Calculated properties

rutile TiO2 with 1 Al for Ti and 1 interstitial H in 8 formula units, lowest arrangement found, (101) film clamped to the lattice of RuO2, space group P1; LDA (remark: not checked against measurements; for one orientation of the dopants; the film keeps a shear from its dopants' order); εin-plane imposed through the basal lattice constant (tensile strain positive): -2.40 %; in-plane strain εc imposed through lattice constant c (tensile > 0): 5.62 %